DFT results

AlN(10$\bar{1}$0) with Al-NH$_{2}$ and N-H surface groups, one on each top Al and N atom, reaction N-H* + SiH2Cl2 → N-SiH2Cl* + HCl (first ligand exchange), surface supercell of 0.93 nm² by transition-state theory on ωB97M-V//r²SCAN+rVV10 (remark: r2SCAN+rVV10 missed its lab check on barriers; a barrierless path may exist; a higher saddle may lie on the way; the saddle may be that of another motion) → log10 k (s⁻¹) for barrier crossing from the adsorbed state, 300 °C 2.9, log10 k (s⁻¹) for barrier crossing from the adsorbed state, 400 °C 4.6
InN (No. 186), threading mixed dislocation (TMD), Burgers vector 1/3⟨11-23⟩, line along [0001], glide plane (1-100), core structure: 5/7 ring, dipole array with cores 21 Å apart by DFT-r2SCAN (remark: this method missed its lab check; the cell has little or no gap, so it may not be converged; the lowest core is split in two, so its energy depends on the cell; the structures' cores lie at unlike spacings) → excess core energy per unit length over the most stable r2SCAN core structure 0.199 eV/Å
amorphous InGaZnO4 of low density (5.53 g/cm³), Ga atom (bonded to 4 O at 1.84 to 1.89 Å), defect-free, quenched sample 4 by LAK on r²SCAN geometries (remark: such values missed their lab check; a learned potential made the glass) → ⁷¹Ga NMR quadrupolar coupling parameter C_Q 14.6 MHz
TaN (No. 225), C randomly substituted for N, 12.0 defects per 100 lattice sites, i.e. 24% of the N sublattice by DFT-PBEsol (remark: the perfect host distorts too) → theoretical density 15.2 g/cm3, (V − V$_{perfect}$)/V$_{perfect}$ at equal number of lattice sites (uncertainty ≥ 0.5 pp) 1.3 %
non-crystalline In–Ga–Zn oxide with [In]:[Ga]:[Zn] = 5:1:6, O atom (bonded to 4 In; to 3 In and 1 Zn without the defect; 3.39 Å from the defect) at an O vacancy holding one H (charge -1; as H on metal; the missing O was bonded to 2 In and 2 Zn; nearest metals In at 1.6 Å, In at 1.9 Å, In at 2.5 Å, Zn at 2.5 Å and Zn at 2.8 Å) by DFT-r2SCAN (remark: not checked against measurements; a learned potential made the glass; it may ionize in a larger cell; metals trap two of the electrons, and in HSE06 such forms are almost never as stable as charge +1; includes a lasting rearrangement of the glass; without the cell's charged background, about 0.2 eV higher per unit of positive charge; with the core hole its sign may differ) → O 1s binding energy shift in the initial-state approximation, relative to the O mean in the pristine film -0.28 eV, O 1s binding energy shift without final-state effects, relative to the same atom in the absence of the defect -0.28 eV
a free-standing (001) film of 2 cation layers cut from tetragonal (P42/nmc) HfO2, indexed on a 3.6 × 3.6 × 5.2 Å cell, with 2 H2O taken up on each face per 25 Å² cell by LDA on r²SCAN+rVV10 geometries (remark: the same calculation in r2SCAN+rVV10 missed its lab check; the film left that phase as it relaxed, and what it became depends on the search; the bare film was held to its symmetry) → E$_{ads}$ per H$_{2}$O on the clean slab (negative if exothermic) -1.812 eV
non-crystalline In–Ga–Zn oxide with [In]:[Ga]:[Zn] = 5:1:3, O atom (neighbours Zn at 2.00 Å (which has 4 O), In at 2.17 Å (6 O), In at 2.17 Å (5 O), In at 2.20 Å (5 O); 2.75 Å from the defect) at an O vacancy (charge +2; the missing O was bonded to 3 In and 1 Zn; nearest metals In at 2.3 Å, In at 2.3 Å, Zn at 2.6 Å, In at 2.6 Å and In at 3.7 Å), spectrum broadened by 1 eV, photon energies calibrated using the experimental ZnO peak by LAK with a full core hole on r²SCAN geometries (remark: such values missed their lab check; a learned potential made the glass) → O K-edge XANES onset energy at σ = 0.25 Mb 531.08 eV, O K-edge XAS intensity-weighted average energy (IWAE, 528–548 eV) 538.50 eV, energy of the 1st of 4 peaks in the oxygen K-edge X-ray absorption spectrum 532.8 eV, O K-edge absorption peak energy (2nd of 4 peaks) 534.8 eV, photon energy at the 3rd of 4 O K-edge absorption maxima 537.1 eV, position of the 4th of 4 absorption peaks at the O K edge 541.0 eV
gas-phase dissociation AsH2(NHMe) → AsH(NHMe) + H by B2GP-PLYP-D3(BJ)//ωB97X-D3(BJ) (remark: not checked against measurements) → BDE(0 K) 2.80 eV
amorphous Si$_{3}$N$_{4}$ with 4.3×10¹⁴ cm⁻² NH$_{2}$ and 4.3×10¹⁴ cm⁻² NH, reaction [C5H7O2]* + Ru(dmbd)(CO)3 → [C5H7O2]Ru(dmbd)(CO)2* + CO (Ru(dmbd)(CO)3 = tricarbonyl(2,3-dimethylbutadiene)ruthenium) at a full inhibitor layer of acetylacetone (enol) (bound by Hacac + NH2* → C5H7O2* + NH3; 3.4 per nm²), less one molecule per cell,, 1.16 nm² supercell, gas pressure 10 Pa by transition-state theory on rev-vdW-DF2//r²SCAN+rVV10 (remark: not checked against measurements; an unconfirmed saddle; its edge-sharing tetrahedra may be unusually reactive; one patch of a glass that a learned potential made; the slab has a lower form; with estimated vibrations) → log₁₀ of the net reaction rate per surface site (s⁻¹) at 150 °C, side reactions ignored -14.9, log₁₀ of the net reaction rate per surface site (s⁻¹) at 250 °C, side reactions ignored -12.1, log₁₀ of the net reaction rate per surface site (s⁻¹) at 350 °C, side reactions ignored -10.2
tetragonal W$_{5}$Si$_{3}$ by r²SCAN with spin–orbit coupling (remark: not checked against measurements) → total Fermi surface area, summed over both spins 18.1 Å⁻², mean Fermi velocity v$_{F}$ 3.82 ×10⁵ m/s, electronic density of states at the Fermi energy, N(E$_{F}$) 0.477 states/(eV atom)
the gas-phase silylation SnCl4 + Si2H6 → Sn(SiH3)Cl3 + SiH3Cl by PW6B95-D3(BJ)//ωB97X-D3(BJ) (remark: not checked against measurements) → enthalpy of activation at 298 K (singlet pathway, from separated reactants) 150.2 kJ/mol
a Ga dangling bond (backed by three N) with added F near the interface of SiO2 on the polar faces of Al0.25Ga0.75N, 0.5 Å into the Al0.25Ga0.75N from interface 1, the metal face, (0001), of Al0.25Ga0.75N against SiO2 by HISS (remark: one site in one model; shallow levels aren't counted; a lower structure may be missing; the passivant doesn't stay bonded at the defect; the defect moves or rebonds away from this site) → stable charge state at the VBM of Al$_{0.25}$Ga$_{0.75}$N 0.00 e, q (E$_{F}$ at Al$_{0.25}$Ga$_{0.75}$N CBM) -1 e